crystal, symmetry, theory, remark, enthalpy of formation [eV/atom]
Ca2CdO3, P-3m1, PBEsol+D3(BJ), -, -2.66
YReFe4, F-43m, BEEF-vdW, -, 0.14
CsInAs, C2/m, HSE06 hybrid DFT, doubtful: it includes the strain energy of another functional's geometry, -0.50
La4SnPTe2, P2/m, DFT-LDA, -, -1.43
MgRuAl, Amm2, PET-MAD-S 1.6 (machine-learned potential), -, -0.33
Ge8SiC7, P3m1, DFT-LDA, doubtful: it includes the strain energy of another functional's geometry, 0.79
1T-SiTe2, -, TPSS, doubtful: it includes the strain energy of another functional's geometry, 0.05
BaIn4Sb2, C2/m, MACE-MPA-0 (machine-learned potential), doubtful: it relaxed to a cell whose proportions differ from the given one's by over 8%, -0.26